First-principles data

Q: What does HSE06 hybrid DFT give for a substitutional Ag dopant (AgC) in cubic diamond (carbon) (charge +1, spin 1, about C3v symmetry, nucleus: C with 4 C at 1.51 to 1.56 Å and 1 Ag at 2.50 Å, 1.51 Å from the atom with the most spin, mean of 3 alike)?
A: The isotropic ¹³C hyperfine coupling constant is -8.42 MHz, the dipolar ¹³C hyperfine coupling constant T (A∥ = a_iso + 2T) is 0.63 MHz, the Voronoi spin population of the atom is -0.002 electrons, the PAW-sphere s spin population of the atom is -0.003 electrons and the p contribution to the site's PAW-sphere spin magnetisation is -0.008 electrons.

Q: What does PBEsol on HSE06 geometries give for the complex formed by B replacing C and Cl replacing C (BC–ClC) in 4H-carborundum (4H polytype, charge -1, spin 1/2, on the hexagonal site of C and the quasi-cubic site of C, about C1 symmetry, nucleus: C with 4 Si at 1.84 to 1.90 Å, 1.84 Å from the atom with the most spin)?
A: The isotropic ¹³C hyperfine coupling constant is 36.7 MHz, the dipolar ¹³C hyperfine coupling constant T (A∥ = a_iso + 2T) is 2.00 MHz and the Voronoi spin population of the atom is 0.034 electrons.